Ga2Na2GeO6 (C2/m), magnesium-on-gallium substitution (Mg(Ga)), in the growth that favours it most by r2SCAN with HSE06 band edges (remark: further charges may be stable) -> formation energy with Fermi level at valence band top (charge +1) 2.63 eV, formation energy with Fermi level at valence band top (charge 0) 1.65 eV, formation energy with Fermi level at valence band top (charge -1) 3.21 eV
GaV3C2 (P63/mmc) by r2SCAN -> nearest neighbours (V–C) 1.99 Å, nearest neighbours (V–Ga) 2.70 Å